First-principles data

bare W(110), HfCl4 adsorbed on a full inhibitor layer of dichlorodimethylsilane (bound by SiMe2Cl2 → SiC2H6* + 2 Cl*; 2.0 per nm²), 1.48 nm² cell by optB88-vdW//r2SCAN+rVV10 (remark: not checked against measurements; the inhibitors move aside, over an unknown barrier) → molecular ΔE_ads (negative for binding) -1.15 eV
RuAl(110) (clean surface), C atom (bonded to 2 F and C, and to Ru of the surface; one of 2 alike) of intact adsorbed hexafluorobutadiene, coverage 1.00 × 10¹⁴ cm⁻² by r2SCAN+rVV10 (remark: at best metastable, as a reacted form is lower) → C-F bond length (min) 1.36 angstrom, longest C–F bond 1.37 angstrom, bond distance R(C–C) 1.44 angstrom, d(C–Ru_surf) 2.08 angstrom, vertical distance above the highest heavy atom of the adsorbate-free surface 2.2 angstrom
amorphous phase of In-Ga-Zn-O with 1:1:2 cation stoichiometry, O atom (bonded to 3 In and 1 Zn; 3.48 Å from the defect) at interstitial H (charge -1; as H on metal; nearest metals Ga at 1.6 Å, Zn at 1.9 Å, Zn at 2.3 Å, In at 3.0 Å and Zn at 3.2 Å) by r2SCAN (remark: such values missed their lab check; a learned potential made the glass; usually not the lowest form at this charge; includes a lasting rearrangement of the glass) → ¹⁷O NMR quadrupolar coupling parameter C_Q -1.47 MHz, asymmetry parameter of the nuclear quadrupole interaction 0.83
gaseous GaCl(AsH3)⁺, doublet, cation of: (arsine)chlorogallium by ωB97X-D3(BJ) → Ga–Cl interatomic distance 2.106 angstrom, Ga–As interatomic distance 2.558 angstrom, θ_As-Ga-Cl 106 degrees
the aqueous oxidation of the Si-H bond of Si(SiH3)(OH)2-H (a cluster model of silicon) by peracetic acid, 3 further explicit waters, etchant at 1 mol/L, multistep oxidation by B3LYP-D4/C-PCM (remark: this method missed its lab check) → increase in Gibbs energy at 25 °C across the pair of points setting the barrier in ωB97M-V 80.5 kJ mol⁻¹
amorphous-phase Ta2O5, reaction Ta-O + HF → Ta-F + H-O of one molecule with one Ta-O bond, attack on Ta bonded to 6 O, cleaving one typical 1.84 Å bond to O that bridges 2 Ta at 145° by r2SCAN+rVV10 (remark: barely checked against measurements; a learned potential made the glass; other bonds change too; probably about 0.2 eV too low, to judge by coupled cluster on molecules; the search is unsure in glasses with a metal; the attacked bond doesn't fully break; a higher saddle may lie on the way) → saddle-point energy (isolated molecule + pristine glass taken as zero) 1.29 eV, activation energy relative to the molecule's lowest-energy state next to the bond 1.46 eV
NiAl(110) (clean surface), Zr atom (bonded to 4 Cl, and to Ni of the surface) of intact adsorbed ZrCl4, coverage 1.08 × 10¹⁴ cm⁻² by r2SCAN on r2SCAN+rVV10 geometries → ground-state Bader charge of Zr 2.01 e, Bader charge of Zr with the core hole (hole charge included) 1.64 e, number of electrons gained by the adsorbate on core-hole formation from Bader analysis, which overestimates the charge transfer 1.20
the gas-phase dissociative electron attachment e⁻ + Sn(NH2)4 → Sn(NH2)3⁻ + NH2 by PBE0-D3(BJ)//ωB97X-D3(BJ) (remark: not checked against measurements) → thermochemical onset at 0 K 1.10 eV